First-principles data

CHCHCHCHCCC* + O* -> CCHCHCHCCC* + OH* on Mo (110) | optB88-vdW//rev-vdW-DF2 (remark: the same calculation in rev-vdW-DF2 missed its lab check) | activation energy relative to the separately adsorbed reactants: 1.41 eV
hydroxylated tetragonal SrTiO3(001), SrO-ended, with 3.3 OH that bridge two Sr and 3.3 lattice OH per nm², etch step HF(g) → F (on 2 Sr) + H (on 1 OH) (HF splitting its H-F bond, starting over Sr and O), 1.21 nm² cell | r2SCAN+rVV10 (remark: the surface is metastable, as it has a lower form) | zero-point energy correction to the reaction energy, from separated reactants to product: 0.10 eV
amorphous In2O3, O atom (bonded to 3 In; 3.74 Å from the defect) at interstitial H (charge -1; as a hydroxyl; nearest metals In at 2.4 Å, In at 2.5 Å, In at 2.6 Å, In at 2.8 Å and In at 3.1 Å) | DFT-r2SCAN (remark: such values missed their lab check; a learned potential made the glass; the structure isn't a minimum in HSE06; metals trap two of the electrons, and in HSE06 such forms are almost never as stable as charge +1; includes a lasting rearrangement of the glass) | ¹⁷O C_Q: 3.72 MHz | quadrupolar asymmetry: 0.30
TiN(111) with a mixed O/OH termination (O:OH = 2:1) filling all sites of the next N layer, C atom (bonded to 3 H and In; one of 3 alike) of intact adsorbed InMe3, coverage 1.08 per nm² | r2SCAN ΔSCF on r2SCAN+rVV10 geometries (remark: its lab check passed, but had no case like this; an idealized termination; the hole is probably overscreened in this small cell) | C 1s BE (vs. E_F, one-point calibration to experiment): 284.05 eV